Simulation summary

CdS2 (space group No. 113)
functional: DFT (r2SCAN)
theoretical density: 4.36 g/cm3
ΔE vs. competing phases: 138 meV per atom
cohesive energy of the solid: 2.73 eV/atom

Ca2PaB6C6 (space group No. 55)
functional: DFT (PBEsol)
theoretical density: 4.88 g/cm3
ΔE vs. competing phases: 37 meV per atom
Fermi-level density of states: 0.37 per eV per atom